C54-TiSi2, substitutional vanadium on the titanium site, 1 in 12 / DFT (r2SCAN) / unit cell dimension a: 4.760 Å / unit cell dimension b: 8.194 Å / lattice parameter c: 8.506 Å / mean dopant-site bond length (CN = 10): 2.633 Å / relative change in mean atomic volume: -0.939 %
Co2La3Ge4(010) surface (C2/m), 6.2 Å film / hybrid DFT (HSE06) / calculated VBM–CBM gap: 0.0 eV
Y4CoIrPd (P2/m) / hybrid DFT (HSE06) / ΔEf: -0.6 eV/atom
Ag3RbSe2(110) surface (C2/m), 8.3 Å film / hybrid DFT (HSE06) / IP: 4.7 eV